Computed values

With HSE06, we obtain for an interstitial hydrogen atom paired with a missing oxygen atom in zirconium(IV) silicate (I41/amd) (charge -2, spin 1/2, about C1 symmetry, nucleus: Zr with 1 H at 1.87 Å and 6 O at 2.23 to 2.66 Å, with the most spin) (remark: hardly checked against measurements for such a metal; much of the isotropic part may be the PAW potential's error; the isotropic part is numerically unsure by about 3 MHz; the orbital term is left out, and may be large; the isotropic part lacks core polarization) an isotropic ⁹¹Zr HFCC of 65.6 MHz. With PBEsol, we obtain for Mo on W's site next to P on Se's site in 2H-WSe2 (P63/mmc) (2H polytype, at the measured lattice, charge 0, Cs symmetry, local vibrational mode: the highest of 3, mainly a stretch of Mo-P) a vibrational frequency in the harmonic approximation of 359 cm-1. With r2SCAN-D4/SMD//B3LYP-D4, we obtain for the Si-N bond-breaking reaction in wet etching of silicon nitride (modeled as a Si(NH2)2(OH)-N(SiH3)2 cluster) by aqueous OH⁻ with N(CH3)4⁺ (associative mechanism, 3 additional explicit waters, preformed etchant complex at 1 mol/L) (remark: this method missed its lab check; ωB97M-V's Si-N barriers are far below those from measured etch rates) a ΔG‡(25 °C, largest rise from reactants or any earlier minimum) of 61.7 kJ/mol and a lg(k/s⁻¹) per bond from Eyring theory at 25 °C and c(preassociated etchant) = 1 mol/L of 2.0. Calculations on an F atom (bonded to As of the surface) of reacted F2 (split into F (on As) and F (on Ga)) on clean GaAs(110) (adsorbate coverage of 0.74 per nm²) with HSE06 ΔSCF on r2SCAN+rVV10 geometries (remark: its lab check passed, but had no case like this; other products may be lower) yield a F 1s binding energy (referenced to the vacuum level of the adsorbate-free surface, calibrated to one measured line) of 689.30 eV.